We ran PBE on Fe3Co2Pd [Cmmm] and found that its volume per atom is 12.4 Å^3/atom.
When TlGaSeTe [Fmmm] (uniaxial strain ∥ [100]: +1.6%) is calculated with r²SCAN, the calculated minimum direct band gap is 0.665 eV.
When CsRbAgBiCl6 [F-43m] is calculated with TPSS, the volume per atom is 32.3 Å^3/atom.
We ran r²SCAN on TiV4Si3 [I4/mcm] (+2.4% biaxial strain parallel to (001)) and found that its energy relative to the unstrained structure is 18.95 meV/atom and its average in-plane stress (σ_xx + σ_yy)/2 (tensile > 0) is 9.533 GPa.
We ran HSE06 on 2H-copper indium oxide (+2.4% biaxial strain parallel to (0001)) and found that its calculated band gap is 1.43 eV.
When Hf4Ta3 [Imm2] (3 GPa) is calculated with LDA, the distance from Hf to its farthest first-shell neighbor is 3.107 angstrom and the relative volume change is -1.956 %.
When SrCo2O3 [Cmmm] (+1.6% biaxial strain in the (010) plane, other dimensions held) is calculated with PBE, the N(E) within ~0.2 eV of E_F is 0.905 states/eV per atom, the spin polarization around the Fermi energy is -71.88 %, the maximum site-projected spin moment is 1.545 μB, the energy relative to the unstrained structure is 3.946 meV/atom and the average in-plane stress (σ_xx + σ_yy)/2 (tensile > 0) is 3.149 GPa.
We ran rVV10 on WSnS3Te [P21/m] and found that its N(E) within ~0.4 eV of E_F is 0.397 states/eV per atom, its G_VRH is 9.05 GPa, its VRH Young's modulus is 24.87 GPa and its Hill-averaged Poisson ratio is 0.373.